[r2SCAN+rVV10] KNaTe (Pnma, orthorhombic): Pugh's ductility index (B/G) = 1.71, longitudinal elastic wave velocity (vl) = 3.38 km/s, transverse wave speed cT = 1.94 km/s, average sound speed v_avg = 2.15 km/s, ΘD = 199 K, minimum lattice thermal conductivity = 0.39 W/(m·K)
[DFT-r2SCAN] ScMgSn (I4/mmm, tetragonal) (remark: metallic, and in good metals electrons carry most of the heat): Pugh's ductility index (B/G) = 1.63, longitudinal elastic wave velocity (vl) = 5.11 km/s, transverse wave speed cT = 2.97 km/s, average sound speed v_avg = 3.29 km/s, ΘD = 345 K, minimum lattice thermal conductivity = 0.76 W/(m·K)
[r2SCAN+rVV10] mercury(II) cyanamide (HgCN2) (P2_1/c, monoclinic): Pugh's ductility index (B/G) = 3.66, longitudinal elastic wave velocity (vl) = 3.00 km/s, transverse wave speed cT = 1.34 km/s, average sound speed v_avg = 1.51 km/s, ΘD = 183 K, minimum lattice thermal conductivity = 0.52 W/(m·K)
[DFT-r2SCAN] Ca10(AsO4)6Se (P-3, trigonal): Pugh's ductility index (B/G) = 2.08, longitudinal elastic wave velocity (vl) = 5.98 km/s, transverse wave speed cT = 3.24 km/s, average sound speed v_avg = 3.61 km/s, ΘD = 446 K, minimum lattice thermal conductivity = 1.2 W/(m·K)
[DFT-r2SCAN] CoNiAs (Amm2, orthorhombic) (remark: metallic, and in good metals electrons carry most of the heat): Pugh's ductility index (B/G) = 3.00, longitudinal elastic wave velocity (vl) = 5.07 km/s, transverse wave speed cT = 2.44 km/s, average sound speed v_avg = 2.74 km/s, ΘD = 355 K, minimum lattice thermal conductivity = 1.0 W/(m·K)
[DFT-r2SCAN] Zr2Ti2Co (C2/m, monoclinic) (remark: metallic, and in good metals electrons carry most of the heat): Pugh's ductility index (B/G) = 3.04, longitudinal elastic wave velocity (vl) = 5.01 km/s, transverse wave speed cT = 2.40 km/s, average sound speed v_avg = 2.70 km/s, ΘD = 305 K, minimum lattice thermal conductivity = 0.79 W/(m·K)
[r2SCAN+rVV10] Bi3InSe6 (Cmc2_1, orthorhombic): Pugh's ductility index (B/G) = 3.07, longitudinal elastic wave velocity (vl) = 3.11 km/s, transverse wave speed cT = 1.48 km/s, average sound speed v_avg = 1.67 km/s, ΘD = 162 K, minimum lattice thermal conductivity = 0.36 W/(m·K)
[DFT-r2SCAN] ScNiIr (Imma, orthorhombic) (remark: metallic, and in good metals electrons carry most of the heat): Pugh's ductility index (B/G) = 2.48, longitudinal elastic wave velocity (vl) = 5.27 km/s, transverse wave speed cT = 2.70 km/s, average sound speed v_avg = 3.02 km/s, ΘD = 366 K, minimum lattice thermal conductivity = 0.98 W/(m·K)
[DFT-r2SCAN] Nb2Rh4Zn3 (C2/m, monoclinic) (remark: metallic, and in good metals electrons carry most of the heat): Pugh's ductility index (B/G) = 3.05, longitudinal elastic wave velocity (vl) = 5.37 km/s, transverse wave speed cT = 2.57 km/s, average sound speed v_avg = 2.89 km/s, ΘD = 353 K, minimum lattice thermal conductivity = 0.98 W/(m·K)
[r2SCAN+rVV10] Mn3AlTe6 (Pm, monoclinic) (remark: metallic, and in good metals electrons carry most of the heat): Pugh's ductility index (B/G) = 2.62, longitudinal elastic wave velocity (vl) = 2.85 km/s, transverse wave speed cT = 1.43 km/s, average sound speed v_avg = 1.61 km/s, ΘD = 157 K, minimum lattice thermal conductivity = 0.34 W/(m·K)
[DFT-r2SCAN] V3Fe5 (Cmmm, orthorhombic) (remark: metallic, and in good metals electrons carry most of the heat): Pugh's ductility index (B/G) = 1.45, longitudinal elastic wave velocity (vl) = 6.13 km/s, transverse wave speed cT = 3.67 km/s, average sound speed v_avg = 4.06 km/s, ΘD = 524 K, minimum lattice thermal conductivity = 1.4 W/(m·K)
[DFT-r2SCAN] Zr5Ge4 (P4_12_12, tetragonal) (remark: metallic, and in good metals electrons carry most of the heat): Pugh's ductility index (B/G) = 1.70, longitudinal elastic wave velocity (vl) = 5.75 km/s, transverse wave speed cT = 3.30 km/s, average sound speed v_avg = 3.67 km/s, ΘD = 407 K, minimum lattice thermal conductivity = 0.96 W/(m·K)
[DFT-r2SCAN] Nb3Cr3N (Fd-3m) (remark: metallic, and in good metals electrons carry most of the heat): Pugh's ductility index (B/G) = 1.81, longitudinal elastic wave velocity (vl) = 6.86 km/s, transverse wave speed cT = 3.87 km/s, average sound speed v_avg = 4.31 km/s, ΘD = 539 K, minimum lattice thermal conductivity = 1.4 W/(m·K)
[DFT-r2SCAN] Ti3Ge (I-4, tetragonal) (remark: metallic, and in good metals electrons carry most of the heat): Pugh's ductility index (B/G) = 1.98, longitudinal elastic wave velocity (vl) = 6.29 km/s, transverse wave speed cT = 3.46 km/s, average sound speed v_avg = 3.85 km/s, ΘD = 448 K, minimum lattice thermal conductivity = 1.1 W/(m·K)
[r2SCAN+rVV10] AgIn4AlSe8 (P-42m, tetragonal): Pugh's ductility index (B/G) = 2.17, longitudinal elastic wave velocity (vl) = 3.22 km/s, transverse wave speed cT = 1.72 km/s, average sound speed v_avg = 1.92 km/s, ΘD = 189 K, minimum lattice thermal conductivity = 0.41 W/(m·K)
[r2SCAN+rVV10] C26H24CoN2O12 (P-1, triclinic): Pugh's ductility index (B/G) = 2.65, longitudinal elastic wave velocity (vl) = 4.45 km/s, transverse wave speed cT = 2.23 km/s, average sound speed v_avg = 2.50 km/s, ΘD = 351 K, minimum lattice thermal conductivity = 1.1 W/(m·K)
[DFT-r2SCAN] Mg5Rh2 (P6_3/mmc, hexagonal) (remark: metallic, and in good metals electrons carry most of the heat): Pugh's ductility index (B/G) = 2.25, longitudinal elastic wave velocity (vl) = 5.34 km/s, transverse wave speed cT = 2.82 km/s, average sound speed v_avg = 3.15 km/s, ΘD = 358 K, minimum lattice thermal conductivity = 0.89 W/(m·K)
[r2SCAN+rVV10] zinc telluride (ZnTe): Pugh's ductility index (B/G) = 2.07, longitudinal elastic wave velocity (vl) = 3.88 km/s, transverse wave speed cT = 2.10 km/s, average sound speed v_avg = 2.35 km/s, ΘD = 230 K, minimum lattice thermal conductivity = 0.49 W/(m·K); vs experiment: longitudinal speed of sound 3.8 km/s (298 K), Debye temperature 223 K
[DFT-r2SCAN] Ca3Zn9In2 (Immm, orthorhombic) (remark: metallic, and in good metals electrons carry most of the heat): Pugh's ductility index (B/G) = 1.94, longitudinal elastic wave velocity (vl) = 4.17 km/s, transverse wave speed cT = 2.31 km/s, average sound speed v_avg = 2.57 km/s, ΘD = 284 K, minimum lattice thermal conductivity = 0.68 W/(m·K)
[DFT-r2SCAN] HfZr5Rh6 (C2/m, monoclinic) (remark: metallic, and in good metals electrons carry most of the heat): Pugh's ductility index (B/G) = 2.97, longitudinal elastic wave velocity (vl) = 5.14 km/s, transverse wave speed cT = 2.48 km/s, average sound speed v_avg = 2.78 km/s, ΘD = 317 K, minimum lattice thermal conductivity = 0.82 W/(m·K)
[DFT-r2SCAN] Mn2Al3 (P-1) (remark: metallic, and in good metals electrons carry most of the heat): Pugh's ductility index (B/G) = 1.23, longitudinal elastic wave velocity (vl) = 6.68 km/s, transverse wave speed cT = 4.17 km/s, average sound speed v_avg = 4.59 km/s, ΘD = 566 K, minimum lattice thermal conductivity = 1.4 W/(m·K)
[r2SCAN+rVV10] SrAg2TeSe (P3m1, trigonal): Pugh's ductility index (B/G) = 4.45, longitudinal elastic wave velocity (vl) = 3.21 km/s, transverse wave speed cT = 1.33 km/s, average sound speed v_avg = 1.51 km/s, ΘD = 151 K, minimum lattice thermal conductivity = 0.37 W/(m·K)
[DFT-r2SCAN] Sc2Te (Immm, orthorhombic) (remark: metallic, and in good metals electrons carry most of the heat): Pugh's ductility index (B/G) = 2.17, longitudinal elastic wave velocity (vl) = 4.70 km/s, transverse wave speed cT = 2.51 km/s, average sound speed v_avg = 2.81 km/s, ΘD = 289 K, minimum lattice thermal conductivity = 0.65 W/(m·K)
[DFT-r2SCAN] Sc2AuAl2 (P4/mbm, tetragonal) (remark: metallic, and in good metals electrons carry most of the heat): Pugh's ductility index (B/G) = 2.18, longitudinal elastic wave velocity (vl) = 5.12 km/s, transverse wave speed cT = 2.73 km/s, average sound speed v_avg = 3.05 km/s, ΘD = 340 K, minimum lattice thermal conductivity = 0.82 W/(m·K)
[DFT-r2SCAN] TaNb5Ru6 (Immm, orthorhombic) (remark: metallic, and in good metals electrons carry most of the heat): Pugh's ductility index (B/G) = 2.83, longitudinal elastic wave velocity (vl) = 5.79 km/s, transverse wave speed cT = 2.84 km/s, average sound speed v_avg = 3.19 km/s, ΘD = 378 K, minimum lattice thermal conductivity = 1.0 W/(m·K)
[DFT-r2SCAN] BiAlO3 (R3m): Pugh's ductility index (B/G) = 1.99, longitudinal elastic wave velocity (vl) = 5.11 km/s, transverse wave speed cT = 2.80 km/s, average sound speed v_avg = 3.13 km/s, ΘD = 416 K, minimum lattice thermal conductivity = 1.2 W/(m·K)
[r2SCAN+rVV10] Sc2SnSe4 (C2/m, monoclinic): Pugh's ductility index (B/G) = 1.93, longitudinal elastic wave velocity (vl) = 4.23 km/s, transverse wave speed cT = 2.34 km/s, average sound speed v_avg = 2.61 km/s, ΘD = 262 K, minimum lattice thermal conductivity = 0.56 W/(m·K)
[r2SCAN+rVV10] C4H7I2NS2 (Cc, monoclinic): Pugh's ductility index (B/G) = 2.39, longitudinal elastic wave velocity (vl) = 2.60 km/s, transverse wave speed cT = 1.35 km/s, average sound speed v_avg = 1.51 km/s, ΘD = 183 K, minimum lattice thermal conductivity = 0.49 W/(m·K)
[DFT-r2SCAN] VPt8 (I4/mmm, tetragonal) (remark: metallic, and in good metals electrons carry most of the heat): Pugh's ductility index (B/G) = 3.07, longitudinal elastic wave velocity (vl) = 4.44 km/s, transverse wave speed cT = 2.12 km/s, average sound speed v_avg = 2.38 km/s, ΘD = 288 K, minimum lattice thermal conductivity = 0.79 W/(m·K)
[DFT-r2SCAN] Y3Pd2CuAl3 (P-62m) (remark: metallic, and in good metals electrons carry most of the heat): Pugh's ductility index (B/G) = 2.22, longitudinal elastic wave velocity (vl) = 5.14 km/s, transverse wave speed cT = 2.73 km/s, average sound speed v_avg = 3.05 km/s, ΘD = 337 K, minimum lattice thermal conductivity = 0.81 W/(m·K)
[DFT-r2SCAN] SrAu2F8 (I422, tetragonal): Pugh's ductility index (B/G) = 2.50, longitudinal elastic wave velocity (vl) = 2.92 km/s, transverse wave speed cT = 1.49 km/s, average sound speed v_avg = 1.67 km/s, ΘD = 195 K, minimum lattice thermal conductivity = 0.51 W/(m·K)
[DFT-r2SCAN] V2Pd9Al (P4/mmm, tetragonal) (remark: metallic, and in good metals electrons carry most of the heat): Pugh's ductility index (B/G) = 2.49, longitudinal elastic wave velocity (vl) = 5.22 km/s, transverse wave speed cT = 2.67 km/s, average sound speed v_avg = 2.99 km/s, ΘD = 365 K, minimum lattice thermal conductivity = 0.99 W/(m·K)